First-principles data

- Sc5O5N in C2/m: r²SCAN field gradient Vzz (N) 0.42 ×10²¹ V/m², field gradient's asymmetry (N) 0.85, quadrupole coupling size (N) 0.209 MHz, highest NQR line (N) 0.201 MHz
- Co₅Zn₂AlB₂ in P4/mbm: r²SCAN field gradient Vzz (Zn) -0.92 ×10²¹ V/m², field gradient's asymmetry (Zn) 0.23, quadrupole coupling size (Zn) 2.70 MHz, highest NQR line (Zn) 0.802 MHz, field gradient Vzz (Al) -0.09 ×10²¹ V/m², field gradient's asymmetry (Al) 0.00
- TlAuPaTe₄ in P2₁/m: r2SCAN+rVV10 field gradient Vzz (Tl) 9.12 ×10²¹ V/m², field gradient's asymmetry (Tl) 0.38
- Rb₂Pb(OH)₆ in R3̄: r²SCAN field gradient Vzz (Rb) -2.41 ×10²¹ V/m², field gradient's asymmetry (Rb) 0.00, quadrupole coupling size (Rb) 7.79 MHz, highest NQR line (Rb) 3.89 MHz, field gradient Vzz (Pb) -5.77 ×10²¹ V/m², field gradient's asymmetry (Pb) 0.00
- C₇H₁₂NO₅P in P1̄: r2SCAN+rVV10 field gradient Vzz (P) -3.61 ×10²¹ V/m², field gradient's asymmetry (P) 0.62, field gradient Vzz (N) 2.59 ×10²¹ V/m², field gradient's asymmetry (N) 0.40, quadrupole coupling size (N) 1.28 MHz, highest NQR line (N) 1.09 MHz
- Sr2TeS in P63/mmc: r2SCAN+rVV10 field gradient Vzz (S) -1.15 ×10²¹ V/m², field gradient's asymmetry (S) 0.00, quadrupole coupling size (S) 1.93 MHz, highest NQR line (S) 0.964 MHz
- Ba₂Pd₄InSb₃ in P4̄m2: r²SCAN field gradient Vzz (Ba) 2.29 ×10²¹ V/m², field gradient's asymmetry (Ba) 0.56, quadrupole coupling size (Ba) 13.1 MHz, highest NQR line (Ba) 6.88 MHz, field gradient Vzz (In) -4.37 ×10²¹ V/m², field gradient's asymmetry (In) 0.00
- Y3Mg3AgGa2 in P-62m: r²SCAN field gradient Vzz (Y) -5.09 ×10²¹ V/m², field gradient's asymmetry (Y) 0.74, field gradient Vzz (Mg) 0.10 ×10²¹ V/m², field gradient's asymmetry (Mg) 0.42, quadrupole coupling size (Mg) 0.462 MHz, highest NQR line (Mg) 0.134 MHz
- Pd₂TiIn in P4/mmm: r²SCAN field gradient Vzz (Pd) -7.23 ×10²¹ V/m², field gradient's asymmetry (Pd) 0.00, quadrupole coupling size (Pd) 115 MHz, highest NQR line (Pd) 34.6 MHz, field gradient Vzz (Ti) 1.52 ×10²¹ V/m², field gradient's asymmetry (Ti) 0.00
- KLiZrCl₆ in P3̄1c: r2SCAN+rVV10 field gradient Vzz (Cl) 5.57 ×10²¹ V/m², field gradient's asymmetry (Cl) 0.21, quadrupole coupling size (Cl) 11.0 MHz, highest NQR line (Cl) 5.54 MHz
- RbCdPuS₃ in P2₁/m: r2SCAN+rVV10 field gradient Vzz (Rb) -1.32 ×10²¹ V/m², field gradient's asymmetry (Rb) 0.43, quadrupole coupling size (Rb) 4.25 MHz, highest NQR line (Rb) 2.19 MHz, field gradient Vzz (Cd) 5.24 ×10²¹ V/m², field gradient's asymmetry (Cd) 0.91
- Ti₂MnIr in P4/mmm: r²SCAN field gradient Vzz (Ti) 0.07 ×10²¹ V/m², field gradient's asymmetry (Ti) 0.00, quadrupole coupling size (Ti) 0.391 MHz, highest NQR line (Ti) 0.084 MHz, field gradient Vzz (Mn) 2.94 ×10²¹ V/m², field gradient's asymmetry (Mn) 0.00